Simulation summary

At the DFT (PBEsol) level, Ti-doped monoclinic Hf0.5Zr0.5O2 (P21/c) with 12.5% of cation sites substituted (relaxed lattice parameters and positions (zero stress), one Hf14Zr14Ti4O64 SQS, no configurational averaging) (remark: not checked against measurements) shows an E − E_Pca2_1 of -62.4 meV per formula unit.

At the r2SCAN with a full core hole level, an O atom (of a hydroxyl; neighbours In at 2.08 Å (which has 6 O), In at 2.18 Å (5 O), Zn at 2.27 Å (5 O); H at 1.010 Å; 1.01 Å from the defect) at interstitial H (charge +1; as a hydroxyl; nearest metals Zn at 2.5 Å, Zn at 2.5 Å, In at 2.5 Å, Ga at 2.8 Å and Ga at 2.8 Å) in amorphous In-Ga-Zn oxide (In:Ga:Zn = 4:2:3) (remark: such values missed their lab check; a learned potential made the glass) shows an O K-edge absorption onset shift relative to the same atom without the defect of 1.15 eV and an O K-edge XANES centroid shift (same atom, with defect minus without) of 1.17 eV.

According to a collision-limit estimate on ωB97M(2)//PBE0-D3(BJ), the gas-phase reaction RhCp(CO)(NMe3) → RhCp(CO) + NMe3 (remark: not checked against measurements; a ground state's spin is unsure) has a common logarithm of an upper bound on the high-pressure-limit rate constant in s⁻¹ at 200 °C of 1.7, a common logarithm of an upper bound on the high-pressure-limit rate constant in s⁻¹ at 300 °C of 4.7 and a common logarithm of an upper bound on the high-pressure-limit rate constant in s⁻¹ at 400 °C of 6.9.

According to RPBE-D3//r2SCAN+rVV10, Si2H6-adsorbed hydroxylated α-Al2O3 (0001) surface, 15.3 bridging OH groups/nm² (undissociated, 0.73 molecules/nm²) (remark: not checked against measurements) has a binding energy to the surface (negative if bound) of -0.42 eV.

At the r2SCAN+SOC level, K3Au5Pb (Imma, #74) (after r2SCAN structural relaxation, unit cell with a < c < b) shows a (ρ₀λ)_a, constant mean free path of 30.3 ×10⁻¹⁶ Ω m², a ρ₀λ product along b (constant mean free path approximation) of 106 ×10⁻¹⁶ Ω m², a resistivity–mean free path product for transport along c, constant-λ approximation of 79.1 ×10⁻¹⁶ Ω m² and a ρλ product (constant mean free path, from the direction-averaged conductivity) of 54.5 ×10⁻¹⁶ Ω m².

At the PBEsol ΔSCF on r2SCAN+rVV10 geometries level, a Cl atom (in Cl3Hf; bonded to Hf; Cl-Hf 2.37 Å) of the adsorbed product of the step HfCl4 → HfCl3* + Cl* on clean (111) facet of bixbyite-structured In2O3 (θ = 0.56 nm⁻²) (remark: its lab check passed, but had no case like this; the product may have lower forms) shows an E_B(Cl 2p3/2) (adsorbate-free surface E_vac = 0, calibrated to one experimental line) of 203.13 eV.

According to optB86b-vdW, a stack of MoSe2, MoSe2 and WSe2 (bottom to top) in AbA BcB CbC stacking (sites lettered from the bottom, anions in capitals, strained to a common lattice) (remark: not checked against measurements) has a van der Waals gap between the facing atomic planes of layers 1 and 2 from the bottom of 3.167 angstrom and a van der Waals gap between the facing atomic planes of layers 2 and 3 from the bottom of 3.180 angstrom.

At the rev-vdW-DF2//PBE0-D3(BJ) level, the gas-phase reaction AlH(CH3)F → AlF + CH4 (remark: not checked against measurements) shows an enthalpy of reaction at 298 K of 40.6 kJ mol⁻¹.

At the r2SCAN+rVV10 level, a free-standing ZrO2 slab (parent phase: polar orthorhombic Pca21, orientation: (011), cation layers: 8) (P ∥ c, 3 × (O → 2 F) per face, 38 Å² cell) (remark: not checked against measurements) shows an average nearest-neighbour bond length in cation plane 7 starting from the polarisation's positive face of 2.149 angstrom and an average nearest-neighbour bond length in cation plane 8 starting from the polarisation's positive face of 2.062 angstrom.

According to optB88-vdW//r2SCAN+rVV10, the reaction [C4H9S]* + Hf(NMe2)4 → NMe2* + [C4H9S]Hf(NMe2)3 (Hf(NMe2)4 = tetrakis(dimethylamido)hafnium) at a full inhibitor layer of butanethiol (bound by BuSH → C4H9S* + ½ H2; 6.1 per nm²) on Cu (111), bare (lateral cell area: 1.48 nm²) (remark: not checked against measurements; a surface atom is drawn up, over an unknown barrier; an inhibitor lifts off the surface, over an unknown barrier; includes a rearrangement of the surface; the top may be a constrained point on the way into the layer) has an energy of the transition state with respect to the separated reactants of 1.99 eV.

At the r2SCAN+rVV10 level, the band of the wag of CH2 bonded to two C (one mode per cell) at the reacting site after the step N-H* + Si(nPr)Cl3 → N-Si(nPr)Cl2* + HCl on (0001)-oriented β-Si3N4 with 6.0 NH2 and 6.0 NH surface species per nm² (lateral cell size 1.5 nm²) (remark: not checked against measurements; the product may have lower forms) shows a per-cell infrared absorption intensity for light polarized normal to the surface of 0.9 km/mol.

At the r2SCAN+rVV10 level, pseudomorphic Au on bare ZrN(100) (1 monolayer) shows a WF of 4.58 eV, a shortest adlayer–Zr(substrate) interatomic distance, first adlayer of 2.86 angstrom, a QTAIM (Bader) charge per atom of the first layer of -0.47 e, a surface-layer spin moment per atom, magnitude, from Hirshfeld analysis of 0.00 μB and a d-band center (ε_d) of the topmost layer relative to E_F of -3.35 eV.

At the r2SCAN+rVV10 level, the reaction La-O + H2O → La-OH + H-O of one molecule with one La-O bond in amorphous La2Si2O7 (at one 2.36 Å bond picked for a low product, with the attacked La bonded to 7 O, and the leaving O to 3 La at angles of 109° and 110° to the bond) (remark: a learned potential made the glass; the molecule falls apart with no barrier; the attacked bond doesn't fully break) shows a calculated Γ-point band gap of the product supercell of 4.71 eV.

According to HSE06-D3//r2SCAN+rVV10, NH2 on the monoclinic HfO2(-111) facet, hydroxylated with 2.3 terminal and 2.3 bridging OH per nm² and carrying 2.3 H2O per nm² (undissociated, 0.76 molecules/nm²) (remark: not checked against measurements) has a binding energy to the surface (negative if bound) of -0.94 eV.

According to optB88-vdW//rev-vdW-DF2, the reaction SiBr2Cl2* → SiBr2Cl* + Cl* on Si/Ti-terminated C54-TiSi2(131) (axes a < b < c) (remark: the same calculation in rev-vdW-DF2 missed its lab check; it probably has a faster way to split) has a reaction barrier measured from the adsorbed reactant of 0.01 eV and a transition-state energy relative to the gas-phase reactant of -0.96 eV.

At the LAK ΔSCF on r2SCAN geometries level, an In atom (with a share of the trapped electrons; neighbours O at 2.16, 2.21 and 2.26 Å; nearest metal Zn at 2.74 Å; 2.02 Å from the defect) at an O vacancy (charge 0; the missing O was bonded to 3 In and 1 Zn; nearest metals Zn at 1.8 Å, In at 2.0 Å, In at 2.5 Å, In at 2.7 Å and Zn at 2.8 Å) in amorphous indium-zinc oxide (1:1 In:Zn) (remark: not checked against measurements; a learned potential made the glass) shows an In 3d BE shift vs. mean In BE of the defect-free film of -0.33 eV.

According to DFT (PBEsol), the polar Pca2₁ phase of ZrO2 with 3.12 cat.% Mg and compensating vacancies on 1.56% of O sites (one Zr31MgO63 quasi-random supercell as a single-domain (001) film, equibiaxial strain of -2%, Voigt axes set with 1 on the long axis and 3 on the polarization vector counted from the fluorite structure) (remark: not checked against measurements) has a 31 component of the piezoelectric stress tensor e of -0.47 C/m², a 32 component of the piezoelectric stress tensor e of -1.83 C/m², a 15 component of the piezoelectric stress tensor e of -0.02 C/m² and a 24 component of the piezoelectric stress tensor e of 0.90 C/m².

According to r2SCAN meta-GGA, an In atom (bonded to 5 O; 3.93 Å from the defect) at an O vacancy holding one H (charge -1; as H on metal; the missing O was bonded to 1 In and 2 Ga; nearest metals Ga at 1.5 Å, Zn at 1.6 Å, Zn at 2.3 Å, Ga at 2.5 Å and Ga at 3.0 Å) in amorphous InGaZnO4 (remark: such values missed their lab check, which had only other elements; a learned potential made the glass; metals trap two of the electrons, and in HSE06 such forms are almost never as stable as charge +1) has a C_Q(¹¹⁵In) of 210 MHz and a η (EFG) of 0.62.

At the transition-state theory on optB88-vdW//r2SCAN+rVV10 (no better than guessing on published processes) level, the initial uptake of SiH3Cl with no inhibitor on bare Si(100), with buckled dimers (p(2×2)) versus amorphous Si2N2O with 1.7 NH2, 3.4 OH and 3.4 NH per nm² (p_precursor = 10 Pa) (remark: r2SCAN+rVV10 missed its lab check on sticking probabilities; first steps on ideal surfaces, not a film's selectivity; one patch of a glass that a learned potential made; the slab has a lower form; this approach missed its lab check on selectivity) shows a log10 of the ratio of the uptake rate on bare Si to that on Si2N2O at 400 °C of 4.1, a log10 of the ratio of the uptake rate on bare Si to that on Si2N2O at 500 °C of 3.5 and a log10 of the ratio of the uptake rate on bare Si to that on Si2N2O at 600 °C of 2.4.

At the r2SCAN meta-GGA level, an In atom (bonded to 5 O and 1 H; to 6 O without the defect; 1.90 Å from the defect) at interstitial H (charge -1; as H on metal; nearest metals Ga at 1.7 Å, In at 1.9 Å, Zn at 2.2 Å, Ga at 3.0 Å and In at 3.4 Å) in non-crystalline In–Ga–Zn oxide with [In]:[Ga]:[Zn] = 3:1:2 (remark: not checked against measurements; a learned potential made the glass; the structure isn't a minimum in HSE06; usually not the lowest form at this charge; without the cell's charged background, about 0.2 eV higher per unit of positive charge; with the core hole its sign may differ) shows an initial-state indium 1s core-electron binding energy minus its mean value in the film without defects of -0.12 eV and a defect-induced initial-state shift in the In 1s binding energy of the same atom of 0.11 eV.

According to r2SCAN-D4//ωB97X-D3(BJ), gaseous Ga(iPr)3 (name: triisopropylgallium) (remark: not checked against measurements) has an adiabatic IP of 7.13 eV, an adiabatic electron affinity (AEA) of 0.29 eV and a vertical detachment energy of the anion of 0.95 eV.

At the r2SCAN ΔSCF on r2SCAN+rVV10 geometries level, a surface Ru atom (bonded to 9 Ru, and to Hf of the adsorbate; level with the adsorbate-free surface's top heavy atom) beside reacted HfCp2Me2 (split into C11H13Hf (on Ru) and CH3 (on Ru)) on bare Ru(0001) (coverage 0.99 per nm²) (remark: its lab check passed, but had no case like this; other products may be lower) shows a binding energy of the Ru 3d5/2 photoemission line (zero at the Fermi level, calibrated using one measured line) of 279.51 eV, a ΔBE(Ru 3d5/2) vs. the substrate peak of -0.48 eV, an initial-state Ru 3d5/2 chemical shift referenced to the substrate signal of -0.42 eV and a final-state contribution to the Ru 3d5/2 core-level shift relative to the substrate peak of -0.06 eV.

At the PBE0-D3(BJ)/SMD//B3LYP-D4 level, Ge–H bond oxidation in Ge(GeH3)F2-H (germanium cluster model) by aqueous H2O2 (stepwise oxidation mechanism, 3 additional explicit waters, etchant concentration 1 mol/L) (remark: this method missed its lab check; in ωB97M-V/SMD it lies below a neighboring minimum, so is no barrier from that side) shows a G_rel of the 1st TS (Ge–O formation with 2-fold H transfer, 25 °C, separated reactants as reference) of 42.7 kJ mol⁻¹.

At the r2SCAN ΔSCF on r2SCAN+rVV10 geometries level, an O atom (in CH4InO; bonded to H and In; accepting an H bond from O) of the adsorbed product of the step O-InMe2* + H2O → O-InMe(OH)* + CH4 (earlier: InMe3 binds at O-H and loses Me as CH4) on (101) face of alpha-cristobalite SiO2 carrying 4.9 hydroxyls per square nanometre as single silanols (θ = 0.61 nm⁻²) (remark: not checked against measurements; the product may have lower forms) shows an O 1s binding energy shift relative to O bonded to 2 H in gas-phase H2O of -2.52 eV, an initial-state contribution to the O 1s core-level shift relative to O bonded to 2 H in gas-phase H2O of 0.02 eV and a final-state relaxation contribution to the O 1s chemical shift from oxygen bonded to 2 hydrogen atoms in the free H2O molecule of -2.54 eV.